Li2H2PCl (Pm); PBE+D3(BJ); mean first-shell distance ⟨R⟩ for the Li site 2.302 Å
Li3Ag5O4 (No. 12); DFT (PBEsol); mean first-shell distance ⟨R⟩ for the Li site 2.214 Å